Within DD-r2SCAN, a complex of a missing Ga atom and a Ca-on-Ga substitution in wurtzite GaN (P6$_3$mc) (total magnetic moment 2 μB for q = -2 and 1 μB for q = -3) (remark: one charge is never the lowest (negative U); the pair isn't bound at some charges; such values missed their lab check) is found to have an emission width at 0 K (electron capture at charge -2) of 0.42 eV and an emission width at 0 K (hole capture at charge -3) of 0.36 eV.